Relaxed structures from a DFT study of Te on Si's site next to Zn on Si's site in Si (Fd-3m)

They can include metastable forms and reference structures, such as a clean host or a free molecule. Learned potentials proposed many of the starting structures, and made any amorphous part.

A periodic cell (Si254TeZn), relaxed in DD-r2SCAN (8.5% exact exchange):
256
Lattice="-10.8755 10.8755 10.8755 10.8755 -10.8755 10.8755 10.8755 10.8755 -10.8755" pbc="T T T"
Si 9.515 9.516 -9.514
Si 10.878 8.159 -8.156
Si 8.156 10.877 -8.157
Si 9.518 6.8 -6.797
Si 5.439 5.444 -5.438
Si 8.147 8.158 -5.449
Si 8.157 13.592 -5.439
Si 5.436 16.291 -5.419
Si 4.086 4.103 -4.053
Si 9.519 4.078 -4.078
Si 6.798 6.8 -4.078
Si 12.235 6.793 -4.079
Si 4.078 9.518 -4.078
Si 9.504 9.513 -4.095
Si 6.794 12.235 -4.081
Si 4.081 14.937 -4.066
Si 5.439 2.719 -2.712
Si 16.312 2.723 -2.717
Si 8.155 5.436 -2.72
Si 13.6 5.419 -2.738
Si 2.715 5.451 -2.705
Si 5.436 8.158 -2.719
Si 10.857 8.158 -2.74
Si 2.717 10.874 -2.718
Si 8.15 10.87 -2.728
Si 5.436 13.583 -2.71
Si 2.723 16.303 -2.713
Si 4.08 1.361 -1.353
Si 9.518 1.359 -1.357
Si 14.953 1.362 -1.359
Si 20.387 1.36 -1.354
Si 1.358 4.082 -1.354
Si 6.798 4.079 -1.356
Si 12.235 4.077 -1.364
Si 4.079 6.805 -1.352
Si 9.518 6.793 -1.364
Si 14.926 6.783 -1.374
Si 6.796 9.516 -1.36
Si 12.233 9.483 -1.385
Si 4.076 12.229 -1.354
Si 9.504 12.24 -1.373
Si 1.359 14.951 -1.357
Si 6.794 14.954 -1.361
Si 1.357 20.39 -1.353
Si -0.002 0.001 0.003
Si 5.436 -0.004 0.003
Si 10.878 0 0.003
Si 16.311 0.004 0.002
Si 2.718 2.72 0.003
Si 8.147 2.707 0.001
Si 13.595 2.722 0
Si 5.436 5.438 0.001
Si 10.857 5.416 0.001
Si 13.559 8.124 -0.032
Si 2.715 8.159 0.002
Si 8.155 8.15 -0.006
Si 10.855 10.844 -0.041
Si 5.435 10.871 0.001
Si 2.718 13.592 0.003
Si 8.15 13.594 -0.002
Si 0.011 16.322 0.001
Si 12.233 6.771 1.326
Si 4.079 -1.36 1.362
Si 9.515 -1.357 1.359
Si 14.954 -1.357 1.359
Si 1.366 1.353 1.362
Si 6.792 1.353 1.362
Si 12.237 1.362 1.358
Si 17.672 1.362 1.36
Si -1.345 4.064 1.362
Si 4.078 4.079 1.362
Si 9.504 4.062 1.356
Si 14.957 4.083 1.356
Si 1.356 6.797 1.36
Si 6.796 6.797 1.36
Si 4.076 9.515 1.359
Si 9.504 9.517 1.36
Si 1.357 12.232 1.358
Si 6.79 12.237 1.358
Si -1.343 14.966 1.356
Si 4.076 14.954 1.359
Si 1.365 17.678 1.362
Si 5.435 -2.717 2.723
Si 10.874 -2.716 2.72
Si 16.312 -2.717 2.715
Si 2.722 -0.004 2.722
Si 8.156 -0.001 2.721
Si 13.597 0.002 2.716
Si 0.009 2.709 2.719
Si 5.435 2.716 2.72
Si 10.875 2.718 2.718
Si 16.313 2.722 2.718
Si -2.7 5.419 2.713
Si 2.717 5.438 2.718
Si 8.15 5.428 2.714
Si 13.597 5.441 2.716
Si 10.855 8.116 2.687
Si -0.004 8.156 2.718
Si 5.435 8.158 2.715
Si 2.716 10.872 2.716
Si 8.144 10.874 2.717
Si 0.001 13.594 2.718
Si 5.434 13.595 2.72
Si -2.71 16.319 2.714
Si 2.719 16.314 2.721
Si 4.077 -4.078 4.081
Si 9.512 -4.073 4.079
Si 14.955 -4.072 4.081
Si 1.361 -1.361 4.081
Si 6.797 -1.359 4.081
Si 12.241 -1.357 4.072
Si 17.667 -1.357 4.072
Si -1.357 1.358 4.078
Si 4.079 1.357 4.081
Si 9.518 1.359 4.077
Si 14.955 1.362 4.076
Si -4.074 4.077 4.078
Si 1.361 4.076 4.078
Si 6.794 4.076 4.078
Si 12.24 4.079 4.073
Si -1.359 6.793 4.078
Si 4.076 6.802 4.072
Si 9.504 6.784 4.084
Si -4.053 9.483 4.08
Si 1.357 9.515 4.076
Si 6.79 9.514 4.081
Si -1.36 12.229 4.073
Si 4.075 12.228 4.072
Si 9.496 12.235 4.078
Si -4.065 14.965 4.084
Si 1.359 14.951 4.077
Si 6.791 14.958 4.079
Si 12.105 9.404 4.208
Si 5.436 -5.436 5.443
Si 10.869 -5.43 5.444
Si 2.719 -2.719 5.441
Si 8.154 -2.718 5.443
Si 13.593 -2.716 5.439
Si 0 -0.001 5.437
Si 5.438 -0.001 5.441
Si 10.884 0 5.429
Si 16.31 0 5.435
Si 2.719 2.719 5.437
Si 8.157 2.717 5.435
Si 13.595 2.718 5.438
Si 0.002 5.437 5.436
Si 5.436 5.446 5.426
Si 10.877 5.43 5.436
Si 2.718 8.159 5.435
Si 8.15 8.155 5.438
Si 0.001 10.875 5.438
Si 5.434 10.876 5.439
Si -2.712 13.592 5.436
Si 2.719 13.585 5.429
Si 0.001 16.313 5.435
Si 13.626 8.116 5.458
Si -2.698 8.158 5.456
Si -5.398 10.844 5.458
Si 10.832 10.895 5.481
Si 9.511 -6.792 6.802
Si 6.79 -4.071 6.806
Si 12.234 -4.073 6.801
Si 4.081 -1.363 6.802
Si 9.53 -1.357 6.783
Si 1.365 1.353 6.798
Si 6.801 1.359 6.796
Si 12.236 1.359 6.795
Si -1.36 4.078 6.794
Si 4.081 4.09 6.781
Si 9.516 4.075 6.797
Si -4.074 6.793 6.795
Si 1.359 6.8 6.795
Si 6.794 6.796 6.798
Si 12.229 6.784 6.809
Si -6.798 9.517 6.809
Si -1.343 9.513 6.809
Si 4.076 9.516 6.798
Si 9.491 9.508 6.822
Si -4.065 12.24 6.809
Si 1.359 12.233 6.795
Si 6.791 12.236 6.801
Si 4.075 14.939 6.783
Si 8.175 -0.006 8.138
Si 0.002 2.717 8.149
Si 5.436 2.737 8.135
Si 2.723 5.444 8.147
Si 10.869 -8.15 8.165
Si 8.151 -5.432 8.162
Si 5.434 -2.715 8.174
Si 10.87 -2.718 8.159
Si 2.721 -0.003 8.161
Si 10.878 2.717 8.156
Si -2.718 5.436 8.158
Si 8.158 5.439 8.155
Si -5.432 8.15 8.158
Si 0.011 8.158 8.166
Si 5.436 8.157 8.157
Si 10.875 8.155 8.163
Si -8.155 10.874 8.169
Si -2.71 10.87 8.163
Si 2.719 10.877 8.157
Si 8.143 10.879 8.17
Si 0.001 13.592 8.156
Si 6.79 -6.789 9.524
Si 9.507 -4.071 9.524
Si 12.232 -1.359 9.516
Si 6.811 -1.332 9.502
Si 4.111 1.361 9.49
Si 9.517 1.359 9.512
Si 1.354 4.09 9.503
Si 6.801 4.076 9.512
Si -6.798 6.797 9.517
Si -1.36 6.8 9.515
Si 4.078 6.798 9.516
Si 9.515 6.796 9.519
Si -4.078 9.516 9.517
Si 1.365 9.518 9.521
Si 6.789 9.515 9.524
Si 5.47 0.035 10.843
Si 2.75 2.739 10.835
Si 8.154 -8.152 10.877
Si 5.434 -5.42 10.879
Si 10.87 -5.436 10.877
Si 8.139 -2.715 10.879
Si 10.872 -0.001 10.875
Si 8.178 2.737 10.877
Si -5.439 5.438 10.877
Si 0 5.444 10.874
Si 5.444 5.439 10.869
Si -8.153 8.158 10.878
Si -2.719 8.158 10.877
Si 2.723 8.159 10.877
Si 8.156 8.157 10.877
Zn 4.281 -1.563 12.032
Si 1.23 1.488 12.124
Si 9.511 -1.363 12.232
Si 6.823 1.361 12.202
Si -1.385 4.103 12.227
Si 4.077 4.089 12.236
Si -4.086 6.805 12.234
Si 1.357 6.804 12.234
Si 6.797 6.798 12.235
Si 6.811 -4.093 12.263
Si 5.47 -2.752 13.63
Te 2.74 -0.022 13.573
Si 8.152 -0.003 13.592
Si 5.478 2.739 13.563
Si -0.044 2.762 13.614
Si 2.72 5.45 13.593
Si -2.733 5.451 13.598
Si 4.111 -4.105 14.956
Si 1.359 4.098 14.954
Si 4.189 1.488 15.083
Si -2.727 2.725 16.32
Si 2.699 2.762 16.357
Si 1.359 1.359 17.693

A periodic cell (Si254TeZn, charge +1, net moment 1 μB), relaxed in r2SCAN:
256
Lattice="-10.8885 10.8885 10.8885 10.8885 -10.8885 10.8885 10.8885 10.8885 -10.8885" pbc="T T T"
Si 12.233 9.529 -6.82
Si 9.526 12.249 -6.812
Si 10.879 5.444 -5.446
Si 8.16 8.167 -5.445
Si 13.577 8.189 -5.419
Si 10.876 10.89 -5.439
Si 9.523 4.081 -4.082
Si 14.962 4.056 -4.058
Si 6.802 6.807 -4.084
Si 12.234 6.796 -4.07
Si 4.084 9.528 -4.083
Si 9.519 9.524 -4.081
Si 6.806 12.246 -4.088
Si 5.443 2.75 -2.745
Si 10.891 2.725 -2.724
Si 16.335 2.707 -2.708
Si 2.723 5.445 -2.723
Si 13.61 5.443 -2.716
Si 8.166 5.45 -2.724
Si 5.443 8.166 -2.722
Si 10.881 8.171 -2.716
Si 2.723 10.887 -2.722
Si 8.162 10.889 -2.72
Si 5.439 13.604 -2.73
Si 4.103 1.389 -1.384
Si 9.529 1.367 -1.363
Si 14.969 1.354 -1.353
Si 20.412 1.361 -1.362
Si 1.361 4.086 -1.362
Si 6.807 4.089 -1.365
Si 12.249 4.083 -1.357
Si 17.691 4.082 -1.357
Si 4.083 6.806 -1.361
Si 9.525 6.807 -1.358
Si 14.969 6.804 -1.355
Si 1.368 9.53 -1.353
Si 6.804 9.524 -1.361
Si 4.084 12.247 -1.362
Si 6.812 14.958 -1.374
Si 4.054 17.704 -1.366
Si 10.893 0.007 -0.006
Si 16.333 -0.002 0.002
Si 5.481 0.085 -0.018
Si 2.726 2.727 -0.008
Si 13.612 2.723 0.001
Si 19.052 2.722 0
Si 8.197 2.757 -0.003
Si -0.001 5.446 0
Si 5.446 5.448 -0.002
Si 10.901 5.46 0
Si 2.724 8.165 0.003
Si 8.166 8.168 0.002
Si -0.002 10.886 0.001
Si 5.443 10.886 -0.001
Si 2.715 13.605 -0.006
Si 8.167 13.603 -0.002
Si 5.412 16.31 -0.033
Si 2.637 19.018 -0.018
Si 6.83 1.408 1.339
Si 1.314 17.668 1.339
Si 9.545 -1.362 1.364
Si 14.973 -1.361 1.36
Si 1.341 1.38 1.351
Si 12.252 1.363 1.362
Si 17.692 1.363 1.362
Si 4.081 4.088 1.356
Si 9.546 4.107 1.361
Si 14.971 4.084 1.363
Si 1.358 6.807 1.362
Si 6.805 6.807 1.361
Si 12.256 6.814 1.364
Si -1.363 9.528 1.363
Si 4.082 9.526 1.36
Si 9.529 9.526 1.361
Si 1.359 12.246 1.362
Si 6.809 12.241 1.359
Si 4.083 14.953 1.364
Te 5.426 -2.705 2.71
Si 10.904 -2.722 2.721
Si 16.332 -2.72 2.719
Si 8.196 0.041 2.694
Si 13.613 0.001 2.72
Si 19.05 -0.001 2.72
Si -0.019 2.741 2.719
Si 5.451 2.737 2.716
Si 10.898 2.734 2.718
Si 16.332 2.724 2.723
Si 2.722 5.448 2.72
Si 13.613 5.448 2.723
Si 8.17 5.451 2.721
Si -0.002 8.167 2.723
Si 5.441 8.166 2.719
Si 10.89 8.169 2.724
Si 2.721 10.886 2.72
Si 8.169 10.885 2.723
Si -0.013 13.601 2.718
Si 5.444 13.594 2.721
Si 2.681 16.303 2.694
Si -0.015 19.048 2.716
Si 2.66 0.061 2.754
Si 9.552 -4.085 4.083
Si 14.972 -4.077 4.077
Si 12.257 -1.359 4.085
Si 17.692 -1.361 4.081
Si 4.081 1.377 4.069
Si 9.545 1.378 4.091
Si 14.973 1.361 4.082
Si -4.085 4.086 4.084
Si 1.361 4.084 4.076
Si 6.807 4.093 4.082
Si 12.254 4.088 4.085
Si -1.364 6.807 4.084
Si 4.082 6.807 4.081
Si 9.528 6.809 4.083
Si -4.086 9.528 4.086
Si 1.361 9.526 4.081
Si 6.799 9.526 4.077
Si -1.367 12.244 4.085
Si 4.08 12.241 4.085
Si 9.532 12.243 4.084
Si 6.807 14.947 4.083
Si 1.343 14.953 4.091
Si -1.371 17.692 4.082
Si 6.948 -1.248 4.217
Si 3.97 17.551 4.217
Si 16.332 -5.434 5.434
Si 13.614 -2.722 5.445
Si 10.897 0.002 5.445
Si 16.331 -0.002 5.442
Si -2.725 2.723 5.442
Si 2.72 2.735 5.449
Si 8.166 2.731 5.443
Si 13.61 2.72 5.44
Si -5.447 5.448 5.448
Si -0.001 5.447 5.442
Si 5.443 5.45 5.444
Si 10.888 5.446 5.443
Si -2.726 8.168 5.448
Si 2.723 8.168 5.442
Si 8.156 8.167 5.434
Si -5.446 10.889 5.448
Si 0.002 10.888 5.44
Si 5.444 10.885 5.445
Si -2.724 13.611 5.443
Si 2.72 13.602 5.445
Si 10.898 -5.452 5.451
Si 8.215 -2.746 5.49
Si 5.421 0.033 5.469
Si 8.174 13.6 5.451
Si 5.467 16.283 5.489
Si 9.53 -6.809 6.808
Si 14.971 -6.788 6.79
Si 6.806 -4.084 6.824
Si 12.255 -4.081 6.807
Si 4.085 -1.364 6.818
Si 9.554 -1.352 6.831
Si 1.363 1.359 6.798
Si 6.814 1.376 6.819
Si 12.253 1.363 6.807
Si -1.359 4.081 6.8
Si 4.086 4.091 6.807
Si 9.529 4.087 6.807
Si 14.97 4.079 6.8
Si -4.091 6.812 6.812
Si 1.365 6.804 6.801
Si 6.803 6.808 6.804
Si 12.245 6.807 6.805
Si -6.811 9.532 6.809
Si -1.358 9.529 6.8
Si 4.082 9.526 6.806
Si 9.51 9.527 6.79
Si 1.359 12.245 6.807
Si 6.803 12.244 6.807
Si -4.085 12.253 6.805
Si 10.86 8.167 8.144
Si 10.891 -8.169 8.169
Si 8.172 -5.451 8.174
Si 5.444 -2.723 8.179
Si 10.903 -2.725 8.18
Si 2.718 0.004 8.169
Si 8.167 0 8.173
Si 0 2.722 8.164
Si 5.439 2.729 8.173
Si 10.885 2.719 8.165
Si -2.725 5.447 8.161
Si 2.722 5.449 8.168
Si 8.16 5.444 8.165
Si 13.605 5.436 8.16
Si -5.455 8.177 8.179
Si 0.006 8.171 8.158
Si 5.444 8.167 8.166
Si -8.165 10.887 8.182
Si -2.714 10.894 8.16
Si 2.723 10.887 8.167
Si 8.165 10.887 8.166
Si 9.528 -4.081 9.531
Si 1.361 -1.362 9.529
Si 6.806 -1.359 9.534
Si -1.358 1.356 9.524
Si 4.083 1.361 9.529
Si 9.527 1.361 9.531
Si 1.366 4.08 9.524
Si 6.803 4.085 9.53
Si 12.243 4.081 9.526
Si -1.348 6.798 9.514
Si 4.086 6.806 9.528
Si 9.521 6.803 9.523
Si 1.363 9.526 9.527
Si 6.804 9.527 9.527
Si 12.221 9.507 9.505
Si -4.094 9.556 9.523
Si 5.444 -5.445 10.892
Si 2.724 -2.718 10.891
Si 8.166 -2.722 10.892
Si 0.001 -0.001 10.89
Si 5.439 -0.003 10.891
Si 2.723 2.721 10.89
Si 8.15 2.709 10.889
Si 0.007 5.443 10.887
Si 5.442 5.444 10.89
Si 10.853 5.413 10.886
Si -2.7 8.198 10.856
Si 2.724 8.167 10.887
Si 8.162 8.164 10.886
Si 10.883 10.884 10.881
Zn -6.987 9.709 12.014
Si -3.944 6.666 12.137
Si 9.514 -6.793 12.245
Si 1.37 1.352 12.249
Si -1.334 4.055 12.24
Si 4.084 4.081 12.25
Si 9.503 4.064 12.249
Si 1.369 6.801 12.247
Si 6.803 6.805 12.249
Si 9.522 9.529 12.244
Si 6.8 -4.079 12.251
Si 4.084 -1.362 12.252
Si 6.796 1.354 12.253
Si 8.158 -5.437 13.613
Si 5.442 -2.721 13.614
Si 2.726 -0.004 13.615
Si 8.162 -0.003 13.612
Si 0.015 2.706 13.616
Si 5.441 2.72 13.613
Si -2.674 5.396 13.635
Si 2.726 5.442 13.612
Si 8.159 5.44 13.609
Si 4.082 -4.081 14.975
Si 1.361 -1.361 14.975
Si 4.083 1.36 14.975
Si 1.367 4.078 14.973
Si 6.801 4.083 14.972
Si 2.721 -2.721 16.337
Si 0.002 -0.002 16.338
Si 2.723 2.719 16.338
Si 1.365 1.356 17.701

A periodic cell (Si254TeZn), relaxed in r2SCAN:
256
Lattice="-10.8885 10.8885 10.8885 10.8885 -10.8885 10.8885 10.8885 10.8885 -10.8885" pbc="T T T"
Si 9.526 9.527 -9.525
Si 10.891 8.169 -8.166
Si 8.165 10.89 -8.167
Si 9.53 6.808 -6.805
Si 8.157 8.167 -5.455
Si 5.446 5.45 -5.444
Si 8.166 13.608 -5.446
Si 5.442 16.311 -5.426
Si 4.091 4.108 -4.058
Si 9.53 4.083 -4.083
Si 6.806 6.808 -4.083
Si 12.249 6.801 -4.084
Si 4.083 9.529 -4.083
Si 9.515 9.524 -4.099
Si 6.802 12.249 -4.086
Si 4.086 14.955 -4.071
Si 5.446 2.722 -2.716
Si 16.331 2.727 -2.72
Si 8.165 5.443 -2.723
Si 13.616 5.425 -2.741
Si 2.718 5.458 -2.708
Si 5.443 8.167 -2.722
Si 10.87 8.168 -2.743
Si 2.72 10.887 -2.721
Si 8.16 10.883 -2.732
Si 5.443 13.599 -2.713
Si 2.727 16.323 -2.716
Si 4.084 1.363 -1.354
Si 9.53 1.361 -1.358
Si 14.971 1.364 -1.361
Si 20.412 1.362 -1.355
Si 1.36 4.087 -1.355
Si 6.806 4.084 -1.358
Si 12.249 4.082 -1.365
Si 4.084 6.813 -1.353
Si 9.529 6.801 -1.365
Si 14.944 6.791 -1.375
Si 6.804 9.528 -1.361
Si 12.248 9.494 -1.386
Si 4.081 12.243 -1.356
Si 9.515 12.255 -1.375
Si 1.361 14.969 -1.358
Si 6.802 14.972 -1.362
Si 1.359 20.414 -1.354
Si -0.001 0.001 0.003
Si 5.443 -0.004 0.003
Si 10.891 0 0.003
Si 16.33 0.004 0.002
Si 2.721 2.723 0.003
Si 8.157 2.711 0.001
Si 13.611 2.726 0
Si 5.443 5.444 0.001
Si 10.87 5.423 0.002
Si 13.577 8.135 -0.032
Si 2.718 8.169 0.002
Si 8.165 8.16 -0.006
Si 5.441 10.884 0.001
Si 10.867 10.857 -0.041
Si 2.721 13.608 0.003
Si 8.16 13.61 -0.002
Si 0.011 16.341 0.001
Si 12.248 6.78 1.328
Si 4.083 -1.362 1.364
Si 9.526 -1.359 1.361
Si 14.972 -1.359 1.36
Si 1.367 1.354 1.364
Si 6.8 1.355 1.363
Si 12.251 1.363 1.36
Si 17.693 1.364 1.362
Si -1.347 4.069 1.364
Si 4.083 4.084 1.363
Si 9.515 4.067 1.358
Si 14.974 4.087 1.358
Si 1.358 6.805 1.362
Si 6.804 6.805 1.361
Si 4.08 9.527 1.36
Si 9.516 9.528 1.362
Si 1.358 12.247 1.36
Si 6.798 12.252 1.36
Si -1.345 14.983 1.358
Si 4.081 14.972 1.361
Si 1.367 17.699 1.363
Si 5.441 -2.72 2.726
Si 10.887 -2.719 2.723
Si 16.331 -2.72 2.718
Si 2.725 -0.004 2.725
Si 8.165 -0.001 2.724
Si 13.614 0.002 2.719
Si 0.009 2.713 2.722
Si 5.441 2.719 2.723
Si 10.888 2.721 2.722
Si 16.333 2.726 2.721
Si -2.704 5.425 2.716
Si 2.72 5.445 2.721
Si 8.16 5.434 2.717
Si 13.613 5.448 2.719
Si 10.867 8.125 2.691
Si -0.004 8.166 2.721
Si 5.441 8.167 2.718
Si 2.719 10.885 2.719
Si 8.154 10.887 2.72
Si 0.001 13.61 2.722
Si 5.441 13.612 2.723
Si -2.713 16.339 2.717
Si 2.723 16.333 2.724
Si 4.082 -4.083 4.086
Si 9.523 -4.078 4.084
Si 14.973 -4.077 4.085
Si 1.363 -1.362 4.086
Si 6.805 -1.361 4.086
Si 12.256 -1.359 4.077
Si 17.688 -1.359 4.077
Si -1.359 1.359 4.083
Si 4.084 1.359 4.086
Si 9.529 1.361 4.082
Si 14.972 1.363 4.081
Si -4.079 4.082 4.083
Si 1.362 4.081 4.083
Si 6.802 4.08 4.083
Si 12.255 4.083 4.077
Si -1.36 6.801 4.083
Si 4.081 6.81 4.077
Si 9.515 6.792 4.089
Si -4.058 9.494 4.084
Si 1.358 9.526 4.081
Si 6.798 9.526 4.085
Si -1.362 12.243 4.077
Si 4.08 12.243 4.077
Si 9.507 12.249 4.083
Si -4.07 14.984 4.089
Si 1.361 14.969 4.082
Si 6.799 14.975 4.084
Si 12.119 9.415 4.213
Si 5.443 -5.442 5.449
Si 2.722 -2.723 5.448
Si 8.164 -2.721 5.449
Si 13.609 -2.719 5.445
Si 0 -0.001 5.443
Si 5.444 -0.001 5.448
Si 10.897 0 5.435
Si 16.33 0 5.442
Si 2.722 2.722 5.443
Si 8.166 2.72 5.442
Si 13.611 2.721 5.444
Si 0.002 5.444 5.443
Si 10.89 5.436 5.443
Si 5.443 5.453 5.433
Si 2.721 8.169 5.442
Si 8.16 8.164 5.444
Si 0.001 10.888 5.444
Si 5.441 10.889 5.445
Si -2.715 13.609 5.443
Si 2.722 13.601 5.435
Si 0.001 16.332 5.442
Si 10.882 -5.437 5.451
Si 13.641 8.126 5.465
Si -2.701 8.168 5.463
Si -5.404 10.857 5.465
Si 10.845 10.908 5.487
Si 9.522 -6.801 6.81
Si 6.798 -4.076 6.814
Si 12.248 -4.078 6.809
Si 4.086 -1.364 6.81
Si 9.541 -1.359 6.791
Si 1.367 1.355 6.806
Si 6.809 1.361 6.804
Si 12.251 1.361 6.803
Si -1.362 4.083 6.802
Si 4.086 4.095 6.789
Si 9.527 4.08 6.806
Si -4.079 6.801 6.803
Si 1.361 6.808 6.803
Si 6.802 6.804 6.806
Si 12.244 6.792 6.818
Si -6.806 9.528 6.817
Si -1.345 9.524 6.817
Si 4.081 9.527 6.806
Si 9.502 9.519 6.83
Si 1.361 12.248 6.803
Si -4.07 12.255 6.818
Si 6.799 12.25 6.809
Si 4.08 14.957 6.791
Si 8.185 -0.006 8.148
Si 5.442 2.74 8.145
Si 10.882 -8.16 8.174
Si 8.16 -5.439 8.172
Si 5.44 -2.719 8.184
Si 10.883 -2.721 8.169
Si 2.725 -0.003 8.17
Si 0.001 2.72 8.159
Si 10.89 2.72 8.166
Si -2.721 5.443 8.168
Si 8.167 5.445 8.165
Si 2.727 5.45 8.157
Si -5.438 8.16 8.168
Si 0.011 8.167 8.175
Si 5.443 8.167 8.166
Si 10.888 8.164 8.173
Si -8.165 10.887 8.179
Si -2.713 10.883 8.173
Si 2.723 10.89 8.167
Si 8.152 10.892 8.18
Si 0.001 13.608 8.166
Si 6.798 -6.797 9.535
Si 9.518 -4.076 9.535
Si 12.247 -1.361 9.528
Si 6.819 -1.334 9.513
Si 4.116 1.362 9.502
Si 9.528 1.361 9.523
Si 1.355 4.095 9.514
Si 6.809 4.081 9.523
Si -6.806 6.805 9.528
Si -1.362 6.808 9.526
Si 4.082 6.806 9.527
Si 9.526 6.804 9.531
Si -4.083 9.528 9.528
Si 1.367 9.529 9.533
Si 6.797 9.526 9.535
Si 2.753 2.743 10.848
Si 8.164 -8.162 10.89
Si 5.44 -5.427 10.892
Si 10.883 -5.442 10.89
Si 8.149 -2.719 10.892
Si 5.475 0.033 10.857
Si 10.885 -0.001 10.888
Si 8.187 2.74 10.89
Si -5.446 5.444 10.89
Si 5.45 5.445 10.882
Si 0 5.45 10.887
Si -8.163 8.167 10.891
Si -2.723 8.167 10.89
Si 2.726 8.169 10.89
Si 8.166 8.167 10.89
Zn 4.289 -1.568 12.043
Si 1.231 1.491 12.137
Si 9.523 -1.364 12.247
Si 6.83 1.362 12.217
Si -1.386 4.108 12.241
Si -4.091 6.813 12.248
Si 1.358 6.812 12.248
Si 6.805 6.806 12.25
Si 6.819 -4.098 12.277
Si 4.082 4.094 12.25
Si 5.475 -2.754 13.644
Te 2.748 -0.027 13.584
Si 8.162 -0.003 13.608
Si 5.485 2.743 13.58
Si -0.043 2.765 13.63
Si -2.736 5.458 13.614
Si 2.724 5.456 13.609
Si 4.116 -4.109 14.973
Si 1.361 4.103 14.972
Si 4.195 1.491 15.102
Si -2.73 2.728 16.339
Si 2.702 2.765 16.376
Si 1.361 1.361 17.714
